{"compound": "amorphous SiO2 with 4.1 OH groups/nm²", "system": "Nb atom (in F3Nb; bonded to 3 F, and to 3 O of the surface) of the adsorbed product of the step O-H* + O-NbF4* → (O)2NbF3* + HF (earlier: NbF5 monomer binds at O-H and loses F as HF), coverage 0.69 per nm²", "method": "HSE06 ΔSCF on r2SCAN+rVV10 geometries", "remark": "its lab check passed, but had no case like this; one small patch, and a learned potential made the glass; the surface is metastable, as it has a lower form; its calibration, in a metal, may not carry over; the product may have lower forms; less sure, as electrons probably drifted into a level that the hole pulls down; less sure for a transition metal in a compound", "Nb 3d5/2 BE (vs. E_vac of the adsorbate-free surface, one-point calibration to experiment) [eV]": 215.05}